{"formula": "orthorhombic Y₃HgC", "sg": "Imma", "xc": "PBEsol", "ρ_ph(300 K) along the most conductive axis [μΩ-cm]": 101.27, "electrical resistivity anisotropy ratio (max/min)": 1.79, "Ziman resistivity ρ_e-ph at T = 77 K [μΩ-cm]": 24.31, "phonon-limited (1/ρ)(dρ/dT) at room temperature [% per K]": 0.362, "Drude scattering time τ at room temperature [fs]": 6.9, "PBEsol plasma energy [eV]": 2.36}
{"formula": "CaCu5-type SrCu5", "sg": "P6/mmm", "xc": "r²SCAN", "ρ_ph(300 K) along the most conductive axis [μΩ-cm]": 6.78}
{"formula": "monoclinic Hf₂ZrC₂", "sg": "C2/m", "xc": "PBEsol", "ρ_ph(300 K) along the most conductive axis [μΩ-cm]": 15.69, "electrical resistivity anisotropy ratio (max/min)": 1.81, "Ziman resistivity ρ_e-ph at T = 77 K [μΩ-cm]": 1.90, "phonon-limited (1/ρ)(dρ/dT) at room temperature [% per K]": 0.452, "Drude scattering time τ at room temperature [fs]": 19.9, "PBEsol plasma energy [eV]": 3.62}
{"formula": "BiSc6Se5", "sg": "C2/m", "xc": "r²SCAN", "ρ_ph(300 K) along the most conductive axis [μΩ-cm]": 66.79}
{"formula": "cubic LaYPd₄", "sg": "F4̄3m", "case": "spin-orbit: if heavy", "xc": "r²SCAN", "ρ_ph(300 K) along the most conductive axis [μΩ-cm]": 59.14, "electrical resistivity anisotropy ratio (max/min)": 1.00, "phonon contribution to the resistivity at 77 K from Ziman's formula with the r2SCAN functional and any spin-orbit coupling (SOC) correction [μΩ-cm]": 13.84, "phonon-limited TCR at room temperature (r2SCAN, including any SOC correction) [% per K]": 0.338, "τ_Drude (300 K, r2SCAN, SOC-corrected where applicable) [fs]": 9.9, "r2SCAN plasma energy including any spin-orbit correction [eV]": 2.89}
{"formula": "hexagonal Ti₅Si₃C", "sg": "P6₃/mcm", "xc": "r²SCAN", "ρ_ph(300 K) along the most conductive axis [μΩ-cm]": 37.30}
{"formula": "hexagonal Mg₂Cu₃Zn", "sg": "P6₃/mmc", "xc": "r²SCAN", "ρ_ph(300 K) along the most conductive axis [μΩ-cm]": 7.03}
{"formula": "Ba5O4", "sg": "I4/m", "xc": "r²SCAN", "ρ_ph(300 K) along the most conductive axis [μΩ-cm]": 27.10}
{"formula": "orthorhombic ScZr₂N₂", "sg": "Immm", "xc": "PBEsol", "ρ_ph(300 K) along the most conductive axis [μΩ-cm]": 22.06, "electrical resistivity anisotropy ratio (max/min)": 1.56, "Ziman resistivity ρ_e-ph at T = 77 K [μΩ-cm]": 2.24, "phonon-limited (1/ρ)(dρ/dT) at room temperature [% per K]": 0.439, "Drude scattering time τ at room temperature [fs]": 8.9, "PBEsol plasma energy [eV]": 4.44}
{"formula": "orthorhombic RuZn₅", "sg": "Immm", "xc": "r²SCAN", "ρ_ph(300 K) along the most conductive axis [μΩ-cm]": 14.67}
{"formula": "monoclinic LiBeB", "sg": "P2₁/m", "xc": "r²SCAN", "ρ_ph(300 K) along the most conductive axis [μΩ-cm]": 11.04}
{"formula": "FeCo4Al", "sg": "P3m1", "xc": "PBEsol", "ρ_ph(300 K) along the most conductive axis [μΩ-cm]": 6.68, "mean current spin polarization ⟨P⟩ (e-ph scattering only) [%]": 94, "magnitude of the average transport spin polarization (electron–phonon scattering only) [%]": 94, "maximum spin polarization of the phonon-limited current over all directions [%]": 97}